Simulation summary

The reaction Si-C + HF → Si-F + H-C of one molecule with one Si-C bond in amorphous SiBCN with 8% H (modelled as Si28B24N54C8H10) (at one 1.9 Å bond picked for a low transition state, with the attacked Si bonded to 3 N and 1 C, and the leaving C to 2 B and 2 Si at angles of 91°, 109° and 118° to the bond) was studied in r2SCAN+rVV10 (remark: the glass is a bond-switching model; this glass's gap and easiest reactions may be those of defects; the molecule splits at another bond first; the attacked bond doesn't fully break), where its ΔE_ZPE for the reaction (starting from the free gas and the empty glass) equals 0.07 eV. Within LAK on r2SCAN geometries, an O atom (bonded to 1 Ga and 2 Zn; 3.42 Å from the defect) at an O vacancy holding one H (charge -1; as H on metal; the missing O was bonded to 2 Ga and 2 Zn; nearest metals Ga at 1.5 Å, Ga at 1.6 Å, Zn at 1.9 Å, Zn at 2.4 Å and Zn at 2.9 Å) in amorphous oxide of Ga and Zn in the atomic ratio 1:1 (remark: such values missed their lab check; a learned potential made the glass; metals trap two of the electrons, and in HSE06 such forms are almost never as stable as charge +1) is found to have a NQCC C_Q for ¹⁷O of -3.50 MHz. LaRh3B2 in P6/mmm, no. 191 (r2SCAN structure) was studied in r2SCAN + SOC, where its Fermi velocity averaged over the Fermi surface equals 5.73 ×10⁵ m/s. Within r²SCAN, wurtzite Al0.75Sc0.25N with Mg on 8.33% of the cation sites and Si on 8.33% of the cation sites (stress-free, one quasi-random Al28Sc12Si4Mg4N48 cell) is found to have a low-frequency dielectric constant for E ⊥ c, clamped cell of 9.28 and a static dielectric constant along c at fixed strain of 12.63. Within r2SCAN with HSE06 band edges, Ge on W's site in WO3 in P21/c (in the growth that favours it most, with chemical potentials relative to the elements of -3.25 eV for Ge and -5.96 eV for W) (remark: not checked against measurements) is found to have a formation energy at the VBM for charge state +3 of 0.34 eV, a formation energy at the VBM for charge state +2 of 1.26 eV, a formation energy at the VBM for charge state +1 of 2.58 eV, a formation energy at the VBM for charge state 0 of 4.27 eV, a formation energy at the VBM for charge state -1 of 5.15 eV and a formation energy at the VBM for charge state -2 of 6.42 eV. Within transition-state theory on rev-vdW-DF2//r2SCAN+rVV10, the reaction Ru(EtCp)2 → Ru(EtCp)* + EtCp* (Ru(EtCp)2 = bis(ethylcyclopentadienyl)ruthenium) at a full inhibitor layer of butanethiol (bound by BuSH → C4H9S* + ½ H2; 6.1 per nm²), less one molecule per cell, on bare (0001) face of cobalt (1.47 nm² cell, gas at 10 Pa) (remark: not checked against measurements; a structure isn't fully relaxed; a surface atom is drawn up, over an unknown barrier; an inhibitor lifts off the surface, over an unknown barrier; from a constrained structure, not a true saddle; includes a rearrangement of the surface; the inhibitors move aside, over an unknown barrier; with estimated vibrations) is found to have a log10 of the first-order rate constant for reaction of the adsorbed species, in s⁻¹, at 250 °C of -37.0. Within r2SCAN with semicore states, an O atom (bonded to 1 In and 3 Zn at 1.96 to 2.23 Å) in amorphous In-Ga-Zn oxide (In:Ga:Zn = 1:1:2) (defect-free, quenched sample 1) (remark: such values missed their lab check; a learned potential made the glass) is found to have a NQCC C_Q for ¹⁷O of -2.56 MHz. Within GGA-PBEsol, Y-doped, O-deficient Pca2_1 ZrO2 with Y on 6.25% of cation sites and O vacancies on 1.56% (charge-compensating) plus 3.12% (uncompensated) of the O sites (stress-free, one quasi-random Zr30Y2O61 cell) (remark: not checked against measurements) is found to have a B_H of 195 GPa and a modulus of rigidity (Hill average) of 92 GPa.